MgV3O7 (Pnma), (100) surface, ending in Mg over 2 O, O and 2 V / r2SCAN+U / calculated surface band gap 1.52 eV